First-principles data

Task: estimate the r²SCAN with HSE06 band edges result for a film of Eu on AlGaAs$_{2}$(110) (remark: this method failed a lab check: a barrier's change between two contacts on one III–V crystal; this method failed a lab check: a barrier's change between two nitrides or other such compounds on Si or Ge).
Answer: n-SBH 0.66 eV and p-SBH 1.07 eV

Q: What does r²SCAN with HSE06 band edges give for ErSi on Si(111), with segregated Ga (remark: this method failed its lab check; 4f levels left out)?
A: The n-SBH is 0.54 eV and the p-SBH is 0.58 eV.

Task: estimate the r²SCAN with HSE06 band edges result for a film of Rh$_{2}$Sn on 6H-SiC(0001) (remark: this method failed its lab check).
Answer: n-SBH 0.98 eV and p-SBH 1.93 eV

Q: What does r²SCAN+rVV10 with HSE06 band edges give for cubic GaP(110) with a rhombohedral SrSn$_{2}$As$_{2}$(0001) overlayer (remark: this method failed a lab check: a barrier's change between two metals on one substrate)?
A: The n-SBH is 1.17 eV and the p-SBH is 1.04 eV.

Q: What does r²SCAN with HSE06 band edges give for a film of ZrGe on InP(110) (remark: this method failed its lab check)?
A: The n-SBH is 0.30 eV and the p-SBH is 1.03 eV.

Task: estimate the r²SCAN+rVV10 with HSE06 band edges result for Fm-3m Al(110) on Fddd Sc2Te3(001) (remark: this method failed a lab check: a barrier's change between two metals on one substrate).
Answer: n-SBH 0.17 eV and p-SBH 0.16 eV

Q: What does r²SCAN with HSE06 band edges give for a film of PtCoO$_{2}$ on β-Ga$_{2}$O$_{3}$(100) (remark: this method failed its lab check)?
A: The n-SBH is 3.12 eV and the p-SBH is 1.07 eV.

Task: estimate the r²SCAN with HSE06 band edges result for a film of Re on F-terminated diamond(110) (remark: this method failed its lab check).
Answer: n-SBH 1.21 eV and p-SBH 4.08 eV